DFT results

| crystal | symmetry | case | method | remark | result |
|---|---|---|---|---|---|
| monoclinic Ag$_{3}$As$_{2}$AuCsRb | Cm | - | r2SCAN+SOC | - | calculated smallest direct gap 0.863 eV |
| Ba3GeN | Pm-3m | - | vdW-DF-cx | doubtful: it includes the strain energy of another functional's geometry | energy of formation -0.54 eV/atom |
| orthorhombic CoGeNiSi | Pmc2$_{1}$ | - | DFT (PBEsol) | - | elastic Debye temperature 468.0 K |
| trigonal ordered Ga$_{1.5}$Al$_{0.5}$NP | P3m1 | +1.5% uniaxial strain along [11-20] | PET-OMat-S (machine-learned potential) | - | volume 16.2 Å³/atom |